| Formula | Case | Method | Remark | Passivation reaction energy (negative if exothermic) exchanging atoms with α-rhombohedral B and Si (Fermi level at mid-gap of Al0.25Ga0.75N) [eV] |
|---|---|---|---|---|
| Si DB (3 N back-bonds) with B on the Si site, Si3N4 on polar Al0.25Ga0.75N, near-interface | 1.0 Å deep in a-Si3N4 on N-face Al0.25Ga0.75N (000-1), interface 2 | HISS | one site in one model; not checked against measurements | 0.54 |